Relaxed structures from a DFT study of a Ge vacancy near the interface of SiO2 on Si0.5Ge0.5(001) strained to Si

They can include metastable forms and reference structures, such as a clean host or a free molecule. Learned potentials proposed many of the starting structures, and made any amorphous part.

A periodic cell (Ge43H6O69Si89, charge -2), relaxed in r2SCAN:
207
Lattice="10.8886 0 0 0 10.8886 0 0.5626 0.159 30.5215" pbc="T T T"
O 8.418 2.605 0.254
Si 1.51 7.482 0.526
O 0.112 8.375 0.628
Si 9.418 8.908 0.636
Si 3.729 9.152 0.63
Si 4.288 4.32 0.699
Si 1.41 1.023 0.806
Si 7.336 1.462 0.79
Si 7.634 7.247 0.767
Si 9.49 3.735 0.853
Si 2.672 5.644 1.944
Ge 5.652 8.171 1.864
Ge 5.679 2.783 2.015
Ge 0.242 2.616 2.128
Si 8.443 5.458 2.096
Si 8.489 10.697 2.073
Si 2.689 10.559 2.208
Ge 4.157 1.305 3.285
Ge 9.96 7.022 3.277
Si 1.55 4.129 3.417
Si 7.053 4.099 3.434
Ge 4.256 6.789 3.366
Si 1.347 9.106 3.435
Si 6.949 9.517 3.413
Ge 9.749 1.217 3.528
Si 8.346 8.11 4.736
Si 2.904 2.731 4.76
Si 8.386 2.709 4.811
Ge 5.6 5.373 4.819
Ge 0.136 5.451 4.817
Si 2.932 8.163 4.832
Ge 5.566 10.873 4.788
Ge 0.22 10.661 4.875
Ge 1.563 1.312 6.176
Ge 7.009 1.341 6.199
Si 4.222 4.035 6.222
Si 9.699 4.054 6.223
Ge 1.622 6.74 6.232
Ge 7.007 6.792 6.203
Si 9.61 9.44 6.238
Si 4.233 9.503 6.229
Ge 0.188 2.703 7.62
Ge 5.636 2.729 7.622
Si 8.328 5.374 7.602
Ge 0.181 8.135 7.606
Ge 5.627 8.18 7.635
Si 2.885 10.84 7.612
Si 8.316 10.822 7.63
Si 2.905 5.36 7.66
Ge 4.219 1.34 9.005
Ge 9.657 1.328 9.042
Si 1.57 4.024 9.049
Si 7.012 4.066 9.044
Ge 9.681 6.742 9.012
Si 1.538 9.503 9.019
Ge 4.232 6.784 9.053
Si 6.987 9.514 9.059
Si 2.92 2.713 10.447
Ge 11.06 5.353 10.437
Si 8.341 8.142 10.395
Si 2.874 8.187 10.44
Ge 5.579 10.863 10.44
Si 8.333 2.731 10.46
Ge 5.63 5.393 10.462
Ge 11.051 10.819 10.455
Ge 1.586 1.327 11.849
Ge 1.559 6.758 11.835
Si 9.629 9.462 11.811
Si 4.188 9.553 11.85
Ge 6.938 1.381 11.867
Si 9.686 4.049 11.876
Si 4.245 4.055 11.863
Ge 7.034 6.792 11.863
Si 2.931 5.397 13.25
Ge 10.983 8.099 13.209
Ge 5.609 8.229 13.193
Si 8.245 10.785 13.168
Ge 11.097 2.711 13.256
Si 8.365 5.398 13.287
Si 2.885 10.866 13.326
Ge 5.583 2.777 13.37
Ge 9.626 1.235 14.497
Ge 4.284 6.841 14.622
Si 1.474 9.428 14.561
Si 1.611 4.065 14.654
Si 7.036 4.136 14.741
Si 6.931 9.528 14.67
Ge 4.188 1.386 14.826
Ge 9.658 6.771 14.763
Si 10.949 10.709 15.862
Si 8.391 2.645 15.96
Si 2.815 8.152 15.974
Ge 11.148 5.38 16.094
Ge 5.832 5.703 16.124
Si 8.276 8.225 16.088
Si 3.038 2.986 16.224
Ge 5.637 10.881 16.183
O 1.09 0.868 16.596
Si 10.089 3.605 17.241
Si 7.337 1.163 17.427
Si 4.25 4.596 17.361
Si 1.845 6.569 17.407
Si 3.989 9.593 17.358
Si 9.45 9.745 17.367
Si 0.812 2.002 17.717
O 2.309 2.646 17.721
Ge 6.95 7.186 17.791
O 3.085 5.624 17.931
O 8.43 10.923 17.932
H 3.076 10.543 18.056
O 5.042 3.971 18.648
H 9.659 3.992 18.598
O 6.85 2.017 18.74
O 1.128 7.192 18.738
O 10.018 8.96 18.701
Si 5.341 8.559 18.9
O 11.22 1.219 19.055
Si 6.355 3.413 19.394
O 7.572 4.493 19.46
O 9.611 6.425 19.515
Si 10.659 7.675 19.46
Si 8.021 6.054 19.68
O 5.921 9.872 19.737
O 4.766 7.547 20.075
Si 10.929 1.273 20.636
O 5.881 3.119 20.899
O 11.07 8.169 20.949
O 9.34 1.224 21.013
O 0.679 2.65 21.162
Si 5.629 10.447 21.226
O 4.637 0.831 21.297
O 7.74 6.372 21.269
O 0.706 10.818 21.27
O 3.269 3.037 21.476
Si 4.715 2.391 21.736
Si 4.564 7.711 21.677
O 7.035 10.935 21.828
O 1.584 5.017 21.91
Si 10.936 9.473 21.897
O 3.035 7.32 22.029
Si 8.589 0.286 22.117
Si 1.795 3.397 22.052
O 4.923 9.248 22.069
O 9.349 9.744 22.123
O 5.527 6.735 22.523
Si 7.026 6.166 22.716
Si 2.31 6.124 22.846
O 6.984 4.601 23.156
O 5.175 2.594 23.277
O 0.772 9.212 23.306
O 1.557 2.848 23.547
O 8.707 0.977 23.561
O 3.454 5.298 23.634
O 1.296 6.738 23.937
O 7.73 7.01 23.907
Si 6.184 3.554 24.114
H 1.996 3.251 24.306
Si 0.656 8.119 24.491
O 10.008 7.847 24.824
O 7.176 2.596 24.943
Si 8.054 1.238 25.013
O 5.332 4.428 25.175
Si 3.889 5.143 25.177
Si 8.574 7.292 25.269
O 7.138 10.846 25.441
O 2.736 4.176 25.782
O 1.402 8.663 25.794
O 3.96 6.589 25.874
O 9.288 1.492 26.012
O 8.742 5.895 26.075
O 7.912 8.437 26.213
O 5.389 8.833 26.158
Si 6.801 9.604 26.449
H 2.853 10.641 26.378
O 0.748 2.672 26.625
Si 4.518 7.688 26.933
Si 2.154 9.494 26.969
Si 10.14 2.272 27.141
Si 2.004 3.573 27.102
O 9.385 3.671 27.477
Si 8.987 5.248 27.551
O 3.252 8.454 27.602
O 3.087 2.658 27.862
O 6.731 10.232 27.935
O 5.265 4.2 27.962
O 1.562 4.819 27.999
O 5.425 6.88 28.004
O 1.093 10.027 28.058
O 10.3 1.209 28.345
O 7.589 5.365 28.34
O 10.187 6.094 28.264
O 5.307 1.548 28.491
Si 4.484 2.928 28.635
Si 6.01 5.494 28.634
Si 6.036 0.23 29.12
Si 0.621 5.569 29.085
Si 10.975 10.806 29.079
O 9.861 9.765 29.631
O 1.573 6.685 29.749
H 7.872 7.183 29.859
O 4.936 10.191 29.866
O 7.22 0.798 30.054
O 4.188 3.415 30.144
O 10.938 4.474 30.113
O 5.734 5.486 30.228
O 0.859 0.429 30.381
H 2.889 1.767 30.354

A periodic cell (Ge43H6O69Si89, charge -1, net moment 1 μB), relaxed in r2SCAN:
207
Lattice="10.8886 0 0 0 10.8886 0 0.5626 0.159 30.5215" pbc="T T T"
O 8.432 2.603 0.215
H 2.148 2.813 0.46
Si 3.648 9.498 0.533
Si 4.453 4.098 0.695
Si 7.474 1.365 0.761
Si 1.437 1.579 0.806
Si 9.38 3.821 0.833
Si 7.17 7.189 0.877
Si 2.69 5.353 1.748
Ge 5.313 8.238 1.867
Si 8.194 5.461 2.031
Si 10.523 8.758 2.005
Si 2.736 0.117 2.073
Ge 5.838 2.673 2.061
Si 8.596 10.554 2.079
Ge 10.854 2.679 2.245
Ge 4.027 6.687 3.259
Ge 9.664 6.883 3.294
Si 6.856 9.498 3.316
Ge 4.232 1.415 3.409
Si 1.56 4.068 3.368
Si 1.373 9.591 3.401
Si 6.972 4.125 3.54
Ge 9.513 1.265 3.604
Ge 0.157 5.442 4.742
Si 2.783 8.17 4.695
Si 8.215 8.156 4.744
Si 2.849 2.764 4.823
Ge 5.473 5.463 4.809
Ge 5.567 10.859 4.808
Si 8.273 2.77 4.928
Ge 0.108 10.862 4.961
Si 4.131 9.495 6.149
Si 4.149 4.103 6.242
Si 9.668 4.115 6.222
Ge 1.502 6.827 6.196
Ge 6.929 6.799 6.216
Si 9.538 9.485 6.222
Ge 1.54 1.381 6.265
Ge 6.909 1.373 6.266
Si 2.817 5.44 7.633
Si 8.279 5.406 7.608
Ge 5.534 8.209 7.605
Ge 10.969 8.177 7.614
Si 2.833 10.824 7.614
Si 8.251 10.855 7.642
Ge 0.141 2.775 7.654
Ge 5.532 2.773 7.654
Ge 4.142 1.351 9.015
Ge 9.607 1.36 9.039
Si 6.956 4.087 9.042
Ge 4.166 6.815 9.047
Ge 9.607 6.773 9.028
Si 1.476 9.515 9.023
Si 6.904 9.54 9.043
Si 1.517 4.096 9.061
Si 2.853 2.745 10.443
Si 2.816 8.207 10.444
Si 8.259 8.171 10.392
Ge 5.522 10.893 10.446
Si 8.276 2.752 10.461
Ge 5.573 5.418 10.452
Ge 10.998 5.394 10.454
Ge 10.999 10.849 10.451
Ge 1.527 1.357 11.848
Ge 1.511 6.782 11.847
Si 9.568 9.488 11.802
Si 4.133 9.574 11.848
Ge 6.891 1.4 11.871
Si 4.197 4.072 11.857
Si 9.629 4.067 11.875
Ge 6.971 6.812 11.863
Si 2.884 5.412 13.247
Ge 10.929 8.125 13.205
Ge 5.553 8.248 13.192
Si 8.199 10.806 13.174
Ge 11.036 2.728 13.257
Si 8.31 5.414 13.281
Si 2.833 10.89 13.317
Ge 5.538 2.796 13.367
Ge 9.581 1.248 14.511
Si 1.563 4.074 14.642
Ge 4.242 6.851 14.618
Si 1.428 9.449 14.556
Si 6.996 4.146 14.743
Si 6.887 9.537 14.667
Ge 4.149 1.393 14.815
Ge 9.615 6.778 14.753
Si 10.91 10.72 15.873
Si 8.348 2.656 15.973
Si 2.776 8.168 15.962
Ge 11.102 5.379 16.087
Ge 5.794 5.713 16.115
Si 8.237 8.231 16.078
Si 3.002 2.999 16.199
Ge 5.593 10.886 16.178
O 1.057 0.865 16.612
Si 10.06 3.599 17.251
Si 4.212 4.6 17.343
Si 7.291 1.162 17.429
Si 1.808 6.574 17.381
Si 3.955 9.596 17.359
Si 9.409 9.744 17.369
Si 0.798 2.005 17.734
O 2.288 2.662 17.697
Ge 6.924 7.176 17.777
O 3.047 5.63 17.903
O 8.389 10.924 17.923
H 3.044 10.543 18.061
O 4.99 3.961 18.626
H 9.633 3.994 18.607
O 6.786 1.998 18.742
O 1.094 7.2 18.706
O 9.974 8.951 18.698
Si 5.32 8.545 18.886
O 0.381 1.242 19.098
Si 6.295 3.4 19.388
O 7.52 4.472 19.428
Si 10.621 7.653 19.436
O 9.582 6.396 19.455
Si 7.998 6.022 19.658
O 5.926 9.835 19.734
O 4.741 7.517 20.039
Si 10.94 1.215 20.673
O 5.816 3.122 20.891
O 11.033 8.103 20.934
O 9.336 1.137 20.968
Si 5.634 10.394 21.232
O 4.651 0.782 21.295
O 0.663 2.558 21.305
O 7.761 6.319 21.254
O 0.699 10.736 21.274
O 3.251 2.94 21.608
Si 4.563 7.651 21.648
Si 4.725 2.33 21.774
Si 10.918 9.394 21.898
O 7.036 10.876 21.852
O 1.581 4.934 22.019
O 3.049 7.22 22.013
Si 8.597 0.228 22.101
O 4.919 9.185 22.055
O 9.336 9.676 22.134
Si 1.782 3.315 22.184
O 5.532 6.662 22.466
Si 7.029 6.113 22.695
Si 2.38 6.04 22.894
O 7.006 4.556 23.162
O 5.279 2.484 23.287
O 0.754 9.101 23.301
O 8.783 0.963 23.516
O 1.548 2.801 23.695
O 3.534 5.196 23.654
O 7.698 6.993 23.881
O 1.471 6.699 24.046
Si 6.256 3.475 24.126
H 1.949 3.255 24.444
Si 0.678 8.027 24.505
O 10.064 7.564 24.763
Si 8.212 1.227 24.997
O 7.291 2.557 24.954
O 5.37 4.289 25.204
Si 3.991 5.12 25.198
Si 8.592 7.159 25.227
H 3.236 10.271 25.531
O 7.362 10.809 25.477
O 4.207 6.601 25.78
O 1.282 8.69 25.836
O 9.496 1.506 25.933
O 2.781 4.345 25.942
O 8.602 5.721 25.991
O 5.605 8.809 26.138
O 8.096 8.357 26.214
Si 7.016 9.552 26.448
Si 2.439 9.582 26.551
O 0.791 2.908 26.798
Si 4.673 7.697 26.875
Si 10.223 2.269 27.157
Si 2.092 3.741 27.28
O 3.376 8.525 27.387
O 9.27 3.54 27.526
Si 8.93 5.133 27.474
O 1.794 10.713 27.508
O 3.168 2.738 27.944
O 5.327 4.223 27.923
O 10.194 5.99 28.015
O 6.933 10.144 27.957
O 5.449 6.895 28.057
O 5.483 1.495 28.169
O 10.477 1.106 28.274
O 1.72 4.958 28.279
O 7.632 5.399 28.389
Si 4.672 2.857 28.529
Si 6.045 5.495 28.65
Si 0.845 0.182 28.779
Si 6.172 0.258 28.991
Si 11.396 5.703 29.074
O 11.355 9.635 29.436
O 1.017 7.087 29.713
O 5.013 10.33 29.78
O 1.613 1.05 29.887
H 7.948 7.419 29.93
O 7.284 0.863 29.988
O 4.662 3.054 30.122
O 10.807 4.649 30.14
O 5.779 5.392 30.245
Si 1.241 8.548 30.413
O 2.865 8.874 30.468

A periodic cell (Ge43H6O69Si89), relaxed in r2SCAN:
207
Lattice="10.8886 0 0 0 10.8886 0 0.5626 0.159 30.5215" pbc="T T T"
O 8.434 2.584 0.194
H 2.235 2.756 0.467
Si 3.645 9.489 0.519
Si 6.57 6.568 0.702
Si 7.504 1.34 0.765
Si 1.45 1.559 0.788
Si 9.362 3.811 0.82
Si 4.49 4.114 0.847
Si 2.7 5.413 1.747
Ge 5.273 8.181 1.857
Si 8.106 5.381 2.042
Si 10.524 8.762 1.993
Si 2.72 0.087 2.067
Ge 5.879 2.621 2.11
Si 8.615 10.558 2.093
Ge 10.867 2.683 2.208
Ge 9.583 6.896 3.238
Si 1.557 4.074 3.339
Ge 4.001 6.702 3.321
Si 6.868 9.455 3.278
Ge 4.199 1.395 3.402
Si 1.357 9.579 3.411
Ge 9.539 1.273 3.601
Si 6.96 4.079 3.61
Ge 0.106 5.436 4.683
Si 2.739 8.162 4.729
Si 2.831 2.766 4.814
Ge 5.456 5.449 4.835
Si 8.194 8.147 4.75
Ge 5.544 10.813 4.765
Si 8.277 2.729 4.959
Ge 0.104 10.856 4.969
Si 4.125 4.087 6.25
Si 9.66 4.107 6.217
Ge 1.442 6.803 6.186
Ge 6.914 6.79 6.225
Si 4.114 9.482 6.151
Si 9.525 9.477 6.222
Ge 6.887 1.321 6.251
Ge 1.532 1.381 6.264
Ge 5.518 2.742 7.64
Si 2.779 5.425 7.625
Si 8.269 5.395 7.607
Ge 5.515 8.199 7.61
Ge 10.943 8.165 7.619
Si 2.827 10.825 7.613
Si 8.231 10.833 7.646
Ge 11.021 2.771 7.654
Ge 4.131 1.341 9.022
Ge 9.588 1.353 9.029
Si 6.941 4.069 9.028
Ge 4.136 6.802 9.036
Ge 9.588 6.762 9.035
Si 1.462 9.509 9.012
Si 1.5 4.085 9.069
Si 6.887 9.525 9.051
Si 2.841 2.736 10.447
Ge 5.552 5.404 10.435
Si 2.799 8.201 10.438
Si 8.24 8.157 10.398
Ge 10.984 10.843 10.442
Si 8.261 2.743 10.455
Ge 10.982 5.387 10.458
Ge 5.509 10.883 10.45
Ge 1.51 1.347 11.845
Ge 1.497 6.778 11.844
Si 9.555 9.481 11.797
Si 4.118 9.562 11.847
Ge 6.879 1.394 11.87
Si 4.185 4.064 11.855
Si 9.613 4.058 11.873
Ge 6.949 6.796 11.858
Si 2.874 5.409 13.241
Ge 10.916 8.121 13.201
Ge 5.539 8.237 13.19
Si 8.188 10.8 13.17
Ge 11.021 2.72 13.254
Si 8.293 5.405 13.278
Si 2.819 10.882 13.313
Ge 5.528 2.79 13.364
Ge 9.567 1.241 14.509
Si 1.552 4.07 14.633
Ge 4.231 6.843 14.619
Si 1.415 9.442 14.554
Si 6.983 4.14 14.744
Ge 9.6 6.772 14.747
Si 6.875 9.531 14.661
Ge 4.138 1.386 14.807
Si 10.9 10.717 15.87
Si 8.337 2.652 15.972
Si 2.767 8.164 15.958
Ge 11.091 5.375 16.078
Ge 5.786 5.71 16.117
Si 8.228 8.229 16.073
Si 2.998 2.998 16.187
Ge 5.582 10.882 16.173
O 1.049 0.867 16.598
Si 10.051 3.596 17.245
Si 4.204 4.595 17.343
Si 7.279 1.159 17.429
Si 1.799 6.57 17.375
Si 3.943 9.594 17.355
Si 9.4 9.742 17.368
Si 0.795 2.006 17.722
O 2.284 2.663 17.682
Ge 6.915 7.178 17.774
O 3.035 5.623 17.896
O 8.377 10.92 17.919
H 3.029 10.544 18.05
O 4.979 3.955 18.627
H 9.629 3.993 18.6
O 6.774 1.994 18.742
O 1.086 7.199 18.697
O 9.964 8.949 18.695
Si 5.31 8.547 18.884
O 0.39 1.249 19.09
Si 6.288 3.4 19.386
O 7.514 4.472 19.413
O 9.577 6.394 19.449
Si 10.614 7.652 19.431
Si 7.993 6.019 19.649
O 5.919 9.837 19.729
O 4.73 7.52 20.038
Si 10.954 1.216 20.665
O 5.823 3.134 20.897
O 11.032 8.102 20.927
O 9.349 1.132 20.954
O 7.757 6.314 21.246
Si 5.642 10.393 21.23
O 4.671 0.789 21.306
O 0.677 2.553 21.311
O 0.718 10.735 21.257
O 3.265 2.941 21.637
Si 4.559 7.657 21.647
Si 4.742 2.334 21.786
O 7.054 10.857 21.845
Si 10.94 9.397 21.888
O 1.595 4.926 22.049
O 3.051 7.219 22.026
Si 8.611 0.228 22.091
O 4.92 9.19 22.054
Si 1.79 3.305 22.199
O 9.364 9.685 22.155
O 5.532 6.67 22.467
Si 7.03 6.128 22.688
Si 2.391 6.04 22.912
O 7.007 4.581 23.19
O 5.305 2.49 23.299
O 0.8 9.103 23.281
O 8.787 0.991 23.495
O 1.549 2.79 23.712
O 3.554 5.214 23.686
O 7.704 7.027 23.863
Si 6.271 3.484 24.141
O 1.48 6.697 24.066
H 1.957 3.245 24.454
Si 0.7 8.043 24.491
O 10.074 7.617 24.746
Si 8.245 1.252 24.982
O 7.319 2.578 24.971
O 5.378 4.27 25.244
Si 4.017 5.128 25.222
Si 8.607 7.193 25.196
H 3.262 10.291 25.528
O 7.403 10.834 25.48
O 4.271 6.596 25.831
O 1.304 8.704 25.827
O 9.544 1.532 25.902
O 8.635 5.744 25.948
O 2.803 4.38 25.988
O 5.62 8.844 26.131
O 8.101 8.366 26.216
Si 7.038 9.578 26.436
Si 2.455 9.6 26.537
O 0.843 2.905 26.837
Si 4.7 7.739 26.882
Si 10.256 2.28 27.139
Si 2.128 3.76 27.318
Si 8.999 5.158 27.414
O 3.393 8.548 27.389
O 9.309 3.564 27.495
O 1.802 10.727 27.496
O 6.93 10.172 27.948
O 3.235 2.792 27.993
O 5.38 4.321 28.006
O 10.263 6.01 27.953
O 5.499 6.98 28.106
O 5.535 1.569 28.246
O 10.472 1.112 28.261
O 1.749 4.95 28.346
O 7.714 5.454 28.359
Si 4.727 2.932 28.576
Si 6.147 5.591 28.627
Si 0.845 0.193 28.757
Si 6.185 0.268 29.003
Si 11.404 5.72 29.073
O 11.349 9.651 29.424
O 1.012 7.101 29.722
O 5.011 10.343 29.777
O 1.619 1.064 29.859
O 7.302 0.815 30.022
O 10.739 4.703 30.133
H 7.851 7.329 30.072
O 4.744 3.217 30.156
O 6.047 5.559 30.34
Si 1.236 8.568 30.398
O 2.861 8.88 30.448

A periodic cell (Ge43H6O69Si89, charge +1, net moment 1 μB), relaxed in HSE06:
207
Lattice="10.8886 0 0 0 10.8886 0 0.5626 0.159 30.5215" pbc="T T T"
O 3.036 8.138 0.084
O 8.4 2.855 0.423
Si 1.808 7.125 0.517
Si 4.452 4.186 0.611
Si 4.109 9.264 0.623
Si 1.419 1.123 0.651
Si 7.354 1.632 0.791
Si 9.232 9.108 0.828
Si 9.541 3.866 1.054
Si 7.854 7.196 1.198
Si 2.824 5.401 1.832
Ge 5.738 8.077 1.949
Ge 0.289 8.271 1.926
Si 2.908 10.803 1.998
Ge 0.227 2.521 2.13
Ge 5.781 2.875 2.068
Si 8.325 10.853 2.12
Si 8.781 5.518 2.669
Ge 4.228 1.442 3.321
Si 1.516 4.088 3.325
Ge 4.209 6.731 3.312
Si 6.867 9.571 3.419
Si 1.555 9.542 3.454
Ge 9.657 1.274 3.569
Si 7.086 4.152 3.601
Ge 10.691 5.418 4.475
Si 2.858 8.12 4.743
Si 2.848 2.781 4.788
Si 8.293 2.676 4.922
Ge 5.515 5.397 4.858
Ge 0.158 10.788 4.918
Ge 5.48 10.886 4.868
Si 8.123 8.331 4.959
Ge 1.337 6.767 6.012
Ge 1.527 1.381 6.216
Si 4.135 4.072 6.247
Si 9.622 4.079 6.201
Ge 6.912 6.79 6.246
Si 4.11 9.48 6.207
Ge 6.906 1.334 6.276
Si 9.613 9.504 6.292
Si 2.703 5.41 7.533
Ge 11.013 2.76 7.627
Si 8.272 5.384 7.62
Ge 10.994 8.127 7.621
Si 2.808 10.844 7.622
Ge 5.532 2.759 7.66
Ge 5.511 8.226 7.662
Si 8.234 10.849 7.675
Ge 4.144 1.337 9.018
Ge 9.594 1.366 9.044
Si 1.499 4.07 9.039
Si 6.937 4.081 9.049
Ge 9.605 6.748 9.03
Ge 4.079 6.779 8.989
Si 1.47 9.507 9.016
Si 6.917 9.52 9.074
Si 2.84 2.733 10.433
Ge 5.514 5.406 10.422
Si 8.258 8.14 10.405
Si 2.797 8.2 10.435
Ge 10.976 10.832 10.443
Si 8.254 2.749 10.468
Ge 10.991 5.367 10.451
Ge 5.512 10.88 10.458
Ge 1.512 1.339 11.833
Ge 1.494 6.769 11.84
Ge 6.929 6.792 11.843
Si 9.553 9.473 11.803
Si 4.117 9.551 11.844
Ge 6.875 1.394 11.877
Si 4.17 4.056 11.851
Si 9.613 4.056 11.876
Ge 11.019 2.71 13.248
Si 2.869 5.402 13.242
Ge 10.913 8.114 13.203
Ge 5.53 8.229 13.191
Si 8.177 10.785 13.166
Si 8.276 5.4 13.265
Si 2.815 10.873 13.307
Ge 5.509 2.786 13.366
Ge 9.56 1.232 14.492
Si 1.547 4.062 14.627
Ge 4.222 6.834 14.623
Si 1.418 9.434 14.554
Si 6.969 4.138 14.734
Ge 9.579 6.77 14.738
Si 6.863 9.524 14.659
Ge 4.121 1.376 14.811
Si 8.325 2.645 15.944
Si 10.888 10.708 15.856
Si 2.763 8.157 15.965
Ge 11.08 5.373 16.053
Ge 5.776 5.702 16.12
Si 8.204 8.217 16.07
Si 2.97 2.985 16.198
Ge 5.568 10.868 16.169
O 1.024 0.869 16.577
Si 10.03 3.601 17.211
Si 4.184 4.583 17.346
Si 9.383 9.734 17.349
Si 7.27 1.157 17.406
Si 1.779 6.562 17.374
Si 3.941 9.581 17.369
Si 0.754 2 17.705
O 2.245 2.65 17.679
Ge 6.904 7.164 17.786
O 3.016 5.615 17.879
O 8.366 10.918 17.881
H 3.02 10.54 18.036
O 4.973 3.954 18.62
H 9.59 4.017 18.553
O 6.766 2.004 18.702
O 1.053 7.184 18.685
O 9.944 8.929 18.659
Si 5.304 8.541 18.911
O 11.173 1.234 19.043
Si 6.278 3.39 19.381
O 7.502 4.461 19.413
Si 10.593 7.654 19.43
O 9.555 6.399 19.474
Si 7.981 6.002 19.673
O 5.913 9.832 19.738
O 4.739 7.514 20.063
Si 10.907 1.241 20.633
O 5.809 3.097 20.879
O 11.015 8.146 20.906
O 9.322 1.182 21.002
O 0.664 2.597 21.187
Si 5.636 10.392 21.239
O 0.692 10.775 21.221
O 4.644 0.77 21.294
O 7.725 6.283 21.262
O 3.243 2.935 21.571
Si 4.56 7.659 21.673
Si 4.706 2.317 21.759
O 7.04 10.876 21.845
O 1.601 4.953 21.911
Si 10.927 9.441 21.869
O 3.041 7.252 22.029
Si 8.589 0.257 22.125
Si 1.766 3.336 22.094
O 4.932 9.188 22.07
O 9.356 9.724 22.152
O 5.524 6.675 22.504
Si 7.012 6.093 22.711
Si 2.317 6.06 22.842
O 6.95 4.545 23.19
O 5.231 2.483 23.28
O 0.797 9.155 23.254
O 8.729 0.984 23.552
O 1.473 2.838 23.6
O 3.434 5.238 23.674
O 1.295 6.678 23.918
O 7.732 6.938 23.891
Si 6.18 3.473 24.137
H 1.876 3.285 24.345
Si 0.667 8.068 24.434
O 10.023 7.794 24.773
Si 8.12 1.229 25.016
O 7.205 2.561 24.988
O 5.27 4.286 25.202
Si 3.907 5.138 25.202
Si 8.609 7.215 25.22
O 7.253 10.809 25.458
O 1.412 8.608 25.741
O 4.147 6.606 25.817
O 9.365 1.483 26.018
O 2.695 4.353 25.953
O 8.793 5.814 26.032
O 7.965 8.345 26.197
O 5.474 8.897 26.287
H 2.812 10.615 26.401
Si 6.944 9.573 26.458
O 0.824 2.653 26.741
Si 4.593 7.691 26.93
Si 2.15 9.415 26.921
Si 10.197 2.228 27.173
Si 2.08 3.554 27.211
O 9.422 3.616 27.543
Si 9.058 5.205 27.506
O 3.269 8.395 27.546
O 3.259 2.632 27.814
O 5.437 4.179 27.942
O 5.461 6.866 28.035
O 1.047 9.874 28.024
O 7.044 10.207 27.959
O 10.312 6.029 28.155
O 5.495 1.478 28.281
O 10.348 1.138 28.384
O 1.636 4.595 28.355
O 7.709 5.451 28.368
Si 4.692 2.856 28.517
Si 6.119 5.501 28.606
Si 6.315 0.292 29.021
Si 0.63 5.578 29.135
Si 11.024 10.707 29.058
O 1.533 6.792 29.715
O 9.937 9.703 29.754
O 5.302 10.27 29.905
O 7.396 1.046 29.961
O 4.508 3.171 30.103
H 2.596 2.187 30.206
O 5.827 5.436 30.209
O 1.026 0.27 30.329
O 10.831 4.804 30.363
H 8.341 6.613 30.437
